tetragonal Nb2S (space group P4/nmm, tetragonal) by r²SCAN+rVV10 -> density 7.03 g/cm³, energy above competing phases 33 meV/atom, cohesive energy 6.33 eV/atom, states at Fermi level 0.68 per eV per atom
AgCuInGaTe4 (space group I-4) by r²SCAN -> density 5.90 g/cm³, energy above competing phases 6 meV/atom, cohesive energy 2.99 eV/atom
Na2Ag2Zn15 (space group R-3m) by r²SCAN -> density 6.82 g/cm³, energy above competing phases 25 meV/atom, cohesive energy 1.64 eV/atom, states at Fermi level 0.23 per eV per atom
HfMoN2 (space group Pnma) by r²SCAN -> density 11.61 g/cm³, energy above competing phases 9 meV/atom, cohesive energy 6.68 eV/atom, states at Fermi level 0.25 per eV per atom
rhombohedral InGeTe3 (space group R-3, rhombohedral) by r²SCAN+rVV10 -> density 5.95 g/cm³, energy above competing phases -26 meV/atom, cohesive energy 3.11 eV/atom
tetragonal RbAl2Ge2 (space group I4/mmm, tetragonal) by r²SCAN -> density 3.70 g/cm³, energy above competing phases -31 meV/atom, cohesive energy 3.31 eV/atom, states at Fermi level 0.33 per eV per atom
triclinic Sr15Cu8SnO24 (space group P1, triclinic) by r²SCAN+U -> density 5.54 g/cm³, energy above competing phases 67 meV/atom
CdGeBi2 (space group I-42d) by r²SCAN+rVV10 -> density 7.32 g/cm³, energy above competing phases 167 meV/atom, cohesive energy 2.45 eV/atom, states at Fermi level 0.07 per eV per atom
orthorhombic Mg32Pt16AlSn15 (space group Fmm2, orthorhombic) by MS2 -> density 7.64 g/cm³, states at Fermi level 0.19 per eV per atom
TcIr2 (space group Cmcm) by r²SCAN -> density 18.92 g/cm³, energy above competing phases -19 meV/atom, cohesive energy 7.09 eV/atom, states at Fermi level 0.62 per eV per atom
monoclinic HfTiC (space group C2/m, monoclinic) by r²SCAN -> density 8.82 g/cm³, energy above competing phases 73 meV/atom, cohesive energy 6.94 eV/atom, states at Fermi level 0.56 per eV per atom
orthorhombic Cu2SiSe3 (space group Imm2, orthorhombic) by r²SCAN+rVV10 -> density 5.31 g/cm³, energy above competing phases 25 meV/atom, cohesive energy 3.87 eV/atom, states at Fermi level 0.05 per eV per atom; vs observed: Cu2SiSe3 (β, monoclinic, Cc): density = 5.15 g/cm³
hexagonal Sc5Te3 (space group P63/mcm, hexagonal) by r²SCAN+rVV10 -> density 5.62 g/cm³, energy above competing phases 102 meV/atom, cohesive energy 4.52 eV/atom, states at Fermi level 0.55 per eV per atom
orthorhombic indium monosulfide by r²SCAN+rVV10 -> density 5.15 g/cm³, energy above competing phases -35 meV/atom, cohesive energy 3.57 eV/atom; vs observed: density = 5.18 g/cm³
Zn16MnHf15O48 (space group R3) by r²SCAN -> density 8.16 g/cm³, energy above competing phases 75 meV/atom, cohesive energy 6.03 eV/atom
tetragonal CaPdIn5 (space group P4/mmm, tetragonal) by PBEsol -> density 7.38 g/cm³, energy above competing phases 2 meV/atom, states at Fermi level 0.37 per eV per atom